DFT results

Task: estimate the DFT (PBEsol) result for NiCN2 (No. 194) (on the lattice of PbCN2) (remark: doubtful).
Answer: electronic DOS in a window of about ±0.2 eV centered on the Fermi energy 0.401 states/eV per atom

Q: What does hybrid DFT (HSE06) give for HgMnF2 (No. 12) (+3% biaxial strain in the (001) plane)?
A: The largest on-site spin moment is 4.651 Bohr magnetons.